According to DFT-HSE06, the Ge_Al substitutional at a three-N-backed Al dangling-bond site near a Si3N4/polar-face Al0.25Ga0.75N interface (0.7 Å deep in Al0.25Ga0.75N, measured from interface 1, its cation face (0001) adjoining Si3N4) (remark: one site in one model; shallow levels aren't counted; the defect moves or rebonds away from this site) has an equilibrium charge state with EF = E_VBM of Al0.25Ga0.75N of 2 e and a most stable defect charge when the Fermi energy is at the bottom of the Al0.25Ga0.75N conduction band of 0.00 e.
At the DFT-r2SCAN level, an O interstitial near where Al2O3 meets the (0001) face of Al0.25Ga0.75N (0.9 Å into the amorphous Al2O3 from interface 1, the Ga face, (0001), of Al0.25Ga0.75N against Al2O3, bonded to 3 Al at charge +1, bonded to 3 Al at charge -2) (remark: one site in one model; shallow levels aren't counted; the defect moves or rebonds away from this site; its depth differs with its charge) shows an equilibrium charge state with EF = E_VBM of Al0.25Ga0.75N of 1 e and a most stable defect charge when the Fermi energy is at the bottom of the Al0.25Ga0.75N conduction band of -2 e.